According to DFT-PBE, In3NSb2 (I-4m2) has a density of 5.907 g/cm³, a mean distance to the nearest neighbour of 2.572 Å, a lattice constant a of 4.280 Å, a lattice constant c of 18.48 Å and a mean distance from the N site to its 4 nearest neighbours of 2.347 Å.
At the DFT-r2SCAN level, Al2ScIn3N6 (C2) shows a density of 6.584 g/cm³, a mean distance to the nearest neighbour of 2.143 Å, a lattice constant a of 5.475 Å, a lattice constant b of 9.482 Å, a lattice constant c of 5.476 Å and a β of the conventional cell of 110.6 °.
At the PBE+D3(BJ) level, hexagonal ScB7N8 (P-6m2) shows a density of 2.443 g/cm³, a mean distance to the nearest neighbour of 1.552 Å, a lattice constant a of 2.689 Å, a lattice constant c of 25.27 Å and a mean distance from the Sc site to its 3 nearest neighbours of 1.552 Å.
At the DFT-PBEsol level, orthorhombic CaCd2ZnO4 (Amm2) shows a density of 5.352 g/cm³, a mean distance to the nearest neighbour of 2.077 Å, a lattice constant a of 3.516 Å, a lattice constant b of 7.074 Å, a lattice constant c of 9.836 Å and a mean distance from the Ca site to its 4 nearest neighbours of 2.187 Å.
According to DFT-PBEsol, cubic In3GaBi4 (P-43m) has a density of 7.138 g/cm³, a mean distance to the nearest neighbour of 2.820 Å, a lattice constant a of 6.625 Å and a mean distance from the Bi site to its 4 nearest neighbours of 2.870 Å.
According to DFT-PBE, cubic SrPbZrTiO6 (F-43m) ((001)-plane biaxial strain: +3.6%) has a density of 6.238 g/cm³, a mean distance to the nearest neighbour of 2.183 Å, a shortest distance from Zr to its first shell of neighbours of 2.062 Å, a longest distance from Zr to its first shell of neighbours of 2.154 Å and a strain normal to the (001) plane of -2.032 %.
At the rev-vdW-DF2 level, ZnGeO2 (Cm) shows a density of 5.290 g/cm³, a mean distance to the nearest neighbour of 1.924 Å, a lattice constant a of 4.983 Å, a lattice constant b of 4.652 Å, a lattice constant c of 9.250 Å and a β of the conventional cell of 95.44 °.
At the DFT (LDA) level, fluorite-type CoSi2 (Fm-3m) ((110)-plane biaxial strain: -1.6%) shows a density of 5.276 g/cm³, a mean distance to the nearest neighbour of 2.264 Å, a shortest distance from Co to its first shell of neighbours of 2.264 Å, a longest distance from Co to its first shell of neighbours of 2.286 Å and a strain normal to the (110) plane of 1.321 %. When unstrained CoSi2 (Fm-3m) is measured, the density is 4.96 g/cm³ (X-ray).
At the DFT-PBEsol level, GaY5N6 (P-6m2) shows a density of 5.184 g/cm³, a mean distance to the nearest neighbour of 2.249 Å, a lattice constant a of 3.939 Å, a lattice constant c of 14.27 Å and a mean distance from the Y site to its 4 nearest neighbours of 2.293 Å.
At the PBE+D3(BJ) level, tetragonal MgZrO3 (P4mm) shows a density of 3.800 g/cm³, a mean distance to the nearest neighbour of 2.008 Å, a lattice constant a of 3.892 Å, a lattice constant c of 4.716 Å and a mean distance from the Zr site to its 5 nearest neighbours of 2.034 Å.
At the DFT-PBE level, CoPd3Si8 (Cmmm) shows a density of 5.438 g/cm³, a mean distance to the nearest neighbour of 2.396 Å, a lattice constant a of 8.001 Å, a lattice constant b of 11.65 Å, a lattice constant c of 3.950 Å and a mean distance from the Pd site to its 8 nearest neighbours of 2.502 Å.
At the DFT-r2SCAN level, NbO2 (Pa-3) shows a density of 6.430 g/cm³, a mean distance to the nearest neighbour of 2.065 Å, a lattice constant a of 5.053 Å and a mean distance from the Nb site to its 6 nearest neighbours of 2.065 Å. When NbO2 (I41/a) is measured, the density is 5.9 g/cm³ (single crystal, 293 K).